| Formula | System | Functional | Remark | E_ads per H₂O on the clean slab (negative if exothermic) [eV] |
|---|---|---|---|---|
| slab model of the orthorhombic Pca21 ZrO₂ (111) surface (free-standing, 5 cation layers) | polar along c, each face carrying 4 H₂O per 46 Å² surface cell | r²SCAN on r²SCAN+rVV10 geometries | the same calculation in r2SCAN+rVV10 missed its lab check; includes the effect of the field from its faces' net charge | -1.121 |